compound & case & theory & remark & result \\
\hline
oxygen vacancy (V_O) in a-In$_2$O$_3$ & simulation cell of 180 atoms, sample ID 6, Fermi level at the conduction band bottom, energies vs. ½O$_2$ & HSE & a learned potential made the glass; not checked against measurements & formation energy at the most stable site (charge 0) 2.42 eV \\
an O vacancy in amorphous Ga-Zn oxide (Ga:Zn = 1:1) & 162-atom sample no. 1, Fermi level at the conduction band minimum, against ½O2 & DD-PBE0 & a learned potential made the glass; not checked against measurements & formation energy at the most stable site (charge +2) 4.00 eV; formation energy at the most stable site (charge 0) 3.01 eV \\
H interstitial defect in a low-density amorphous InGaZnO$_4$ network (5.53 g cm⁻³) & simulation cell of 168 atoms, sample ID 5, Fermi level at the conduction band bottom, energies vs. ½H$_2$ & HSE06 (relaxed in HSE06) & a learned potential made the glass; not checked against measurements & formation energy at the most stable site (charge +1) -1.24 eV; formation energy at the most stable site (charge -1, counting only the hydride at -1) 0.03 eV \\
hydrogen interstitial (H_i) in a-In-Ga-Zn-O with In:Ga:Zn = 1:1:4 & simulation cell of 156 atoms, sample ID 5, Fermi level at the conduction band bottom, energies vs. ½H$_2$ & HSE06 (relaxed in HSE06) & a learned potential made the glass; not checked against measurements & formation energy at the most stable site (charge +1) -0.95 eV; formation energy at the most stable site (charge -1, counting only the hydride at -1) 0.60 eV \\
hydrogen interstitial defect in a-Ga-Zn-O, Ga/Zn = 5/1 & simulation cell of 174 atoms, sample ID 3, Fermi level at the conduction band bottom, energies vs. ½H$_2$ & HISS & a learned potential made the glass; not checked against measurements; includes a lasting rearrangement of the glass & formation energy at the most stable site (charge -1, as a hydroxyl beside two trapped electrons) -0.13 eV \\
hydrogen interstitial defect in a-Ga-Zn-O, Ga/Zn = 1/5 & simulation cell of 150 atoms, sample ID 6, Fermi level at the conduction band bottom, energies vs. ½H$_2$ & DD-PBE0 & a learned potential made the glass; not checked against measurements; corrected for the glass's own relaxation & formation energy at the most stable site (charge +1) -0.55 eV \\
hydrogen interstitial (H_i) in a-In-Ga-Zn-O with In:Ga:Zn = 4:1:1 & simulation cell of 174 atoms, sample ID 5, Fermi level at the conduction band bottom, energies vs. ½H$_2$ & DD-PBE0 & a learned potential made the glass; not checked against measurements & formation energy at the most stable site (charge -1, counting only the hydride at -1) 0.21 eV \\
hydrogen interstitial (H_i) in a-In-Ga-Zn-O with In:Ga:Zn = 2:3:1 & simulation cell of 174 atoms, sample ID 4, Fermi level at the conduction band bottom, energies vs. ½H$_2$ & HISS & a learned potential made the glass; not checked against measurements & formation energy at the most stable site (charge +1) -0.91 eV; formation energy at the most stable site (charge -1, counting only the hydride at -1) 0.39 eV \\
hydrogen interstitial (H_i) in a-In-Ga-Zn-O with In:Ga:Zn = 2:1:2 & simulation cell of 161 atoms, sample ID 3, Fermi level at the conduction band bottom, energies vs. ½H$_2$ & r²SCAN & a learned potential made the glass; not checked against measurements & formation energy at the most stable site (charge +1) -1.27 eV; formation energy at the most stable site (charge -1, counting only the hydride at -1) 1.14 eV \\
an O vacancy in amorphous In-Ga-Zn oxide (In:Ga:Zn = 3:2:1) & 174-atom sample no. 8, Fermi level at the conduction band minimum, against ½O2 & HSE & a learned potential made the glass; not checked against measurements & formation energy at the most stable site (charge +2) 2.15 eV; formation energy at the most stable site (charge 0) 2.08 eV \\
hydrogen interstitial defect in a-In-Zn-O, In/Zn = 2/1 & simulation cell of 168 atoms, sample ID 6, Fermi level at the conduction band bottom, energies vs. ½H$_2$ & DD-PBE0 & a learned potential made the glass; not checked against measurements; includes a lasting rearrangement of the glass & formation energy at the most stable site (charge -1, as a hydroxyl beside two trapped electrons) 0.17 eV \\
oxygen vacancy (V_O) in amorphous indium gallium oxide with In:Ga = 1:5 & simulation cell of 180 atoms, sample ID 8, Fermi level at the conduction band bottom, energies vs. ½O$_2$ & HSE & a learned potential made the glass; not checked against measurements & formation energy at the most stable site (charge +2) 2.59 eV; formation energy at the most stable site (charge 0) 2.70 eV \\
hydrogen interstitial defect in a-In-Zn-O, In/Zn = 1/2 & simulation cell of 156 atoms, sample ID 6, Fermi level at the conduction band bottom, energies vs. ½H$_2$ & HSE & a learned potential made the glass; not checked against measurements; the trap may ionise in a larger cell; includes a lasting rearrangement of the glass & formation energy at the most stable site (charge -1, as a hydroxyl beside two trapped electrons) 0.74 eV \\
hydrogen interstitial defect in a-In-Ga-O, In/Ga = 3/1 & simulation cell of 180 atoms, sample ID 6, Fermi level at the conduction band bottom, energies vs. ½H$_2$ & HSE & a learned potential made the glass; not checked against measurements & formation energy at the most stable site (charge +1) -1.00 eV; formation energy at the most stable site (charge -1, counting only the hydride at -1) 0.95 eV \\
hydrogen interstitial (H_i) in a-In-Ga-Zn-O with In:Ga:Zn = 1:1:2 & simulation cell of 162 atoms, sample ID 8, Fermi level at the conduction band bottom, energies vs. ½H$_2$ & HSE06 (relaxed in HSE06) & a learned potential made the glass; not checked against measurements; includes a lasting rearrangement of the glass & formation energy at the most stable site (charge -1, as a hydroxyl beside two trapped electrons) -0.25 eV \\
hydrogen interstitial (H_i) in a-In-Ga-Zn-O with In:Ga:Zn = 5:1:6 & simulation cell of 162 atoms, sample ID 5, Fermi level at the conduction band bottom, energies vs. ½H$_2$ & HISS & a learned potential made the glass; not checked against measurements & formation energy at the most stable site (charge +1) -0.82 eV; formation energy at the most stable site (charge -1, counting only the hydride at -1) 0.17 eV; formation energy at the most stable site (charge -1, as a hydroxyl beside two trapped electrons) -0.23 eV \\
vacant O site in amorphous In–Ga–Zn oxide (In:Ga:Zn = 2:1:3) & simulation cell of 162 atoms, sample ID 2, Fermi level at the conduction band bottom, energies vs. ½O$_2$ & HISS & a learned potential made the glass; not checked against measurements & formation energy at the most stable site (charge +2) 2.83 eV; formation energy at the most stable site (charge 0) 2.91 eV \\
an O vacancy in amorphous In-Ga-Zn oxide (In:Ga:Zn = 10:1:1) & 177-atom sample no. 7, Fermi level at the conduction band minimum, against ½O2 & HISS & a learned potential made the glass; not checked against measurements & formation energy at the most stable site (charge +2) 2.18 eV; formation energy at the most stable site (charge 0) 2.06 eV \\
hydrogen interstitial defect in a-In-Zn-O, In/Zn = 5/1 & simulation cell of 174 atoms, sample ID 7, Fermi level at the conduction band bottom, energies vs. ½H$_2$ & r²SCAN & a learned potential made the glass; not checked against measurements; the trap may ionise in a larger cell & formation energy at the most stable site (charge -1, as a hydroxyl beside two trapped electrons) 0.78 eV \\
oxygen vacancy (V_O) in amorphous indium zinc oxide with In:Zn = 1:1 & simulation cell of 162 atoms, sample ID 1, Fermi level at the conduction band bottom, energies vs. ½O$_2$ & HSE & a learned potential made the glass; not checked against measurements; corrected for the glass's own relaxation & formation energy at the most stable site (charge +2) 1.70 eV \\
interstitial H in amorphous Ga-Zn oxide (Ga:Zn = 2:1) & 168-atom sample no. 7, Fermi level at the conduction band minimum, against ½H2 & HSE06 (relaxed in HSE06) & a learned potential made the glass; not checked against measurements & formation energy at the most stable site (charge +1) -0.29 eV; formation energy at the most stable site (charge -1, counting only the hydride at -1) 0.16 eV \\
hydrogen interstitial defect in a-In-Zn-O, In/Zn = 1/3 & simulation cell of 153 atoms, sample ID 4, Fermi level at the conduction band bottom, energies vs. ½H$_2$ & HISS & a learned potential made the glass; not checked against measurements & formation energy at the most stable site (charge +1) -0.66 eV; formation energy at the most stable site (charge -1, counting only the hydride at -1) 0.62 eV \\
hydrogen interstitial (H_i) in a-In-Ga-Zn-O with In:Ga:Zn = 2:1:1 & simulation cell of 171 atoms, sample ID 7, Fermi level at the conduction band bottom, energies vs. ½H$_2$ & r²SCAN & a learned potential made the glass; not checked against measurements; includes a lasting rearrangement of the glass & formation energy at the most stable site (charge -1, as a hydroxyl beside two trapped electrons) -0.10 eV \\
hydrogen interstitial (H_i) in a-In-Ga-Zn-O with In:Ga:Zn = 2:2:1 & simulation cell of 168 atoms, sample ID 5, Fermi level at the conduction band bottom, energies vs. ½H$_2$ & HSE & a learned potential made the glass; not checked against measurements & formation energy at the most stable site (charge +1) -1.30 eV; formation energy at the most stable site (charge -1, counting only the hydride at -1) 0.44 eV \\
interstitial H in amorphous In-Ga-Zn oxide (In:Ga:Zn = 3:1:1) & 168-atom sample no. 1, Fermi level at the conduction band minimum, against ½H2 & HSE06 (relaxed in HSE06) & a learned potential made the glass; not checked against measurements & formation energy at the most stable site (charge +1) -1.25 eV; formation energy at the most stable site (charge -1, counting only the hydride at -1) 0.94 eV \\
hydrogen interstitial defect in a-In-Ga-O, In/Ga = 1/2 & simulation cell of 180 atoms, sample ID 8, Fermi level at the conduction band bottom, energies vs. ½H$_2$ & r²SCAN & a learned potential made the glass; not checked against measurements & formation energy at the most stable site (charge +1) -1.15 eV; formation energy at the most stable site (charge -1, counting only the hydride at -1) 0.94 eV \\
oxygen vacancy (V_O) in amorphous indium gallium oxide with In:Ga = 1:1 & mean across samples, E$_F$ at CBM, reservoir ½O$_2$ & HSE06 (relaxed in HSE06) & a learned potential made the glass; not checked against measurements & formation energy at the most stable site (charge +2) 2.00 eV; formation energy at the most stable site (charge 0) 2.41 eV \\
interstitial H in amorphous Ga-Zn oxide (Ga:Zn = 1:2) & 156-atom sample no. 3, Fermi level at the conduction band minimum, against ½H2 & HSE & a learned potential made the glass; not checked against measurements & formation energy at the most stable site (charge +1) -0.82 eV; formation energy at the most stable site (charge -1, counting only the hydride at -1) 0.18 eV \\
interstitial H in amorphous In-Ga oxide (In:Ga = 2:1) & 180-atom sample no. 2, Fermi level at the conduction band minimum, against ½H2 & HISS & a learned potential made the glass; not checked against measurements & formation energy at the most stable site (charge +1) -0.69 eV; formation energy at the most stable site (charge -1, counting only the hydride at -1) 0.64 eV \\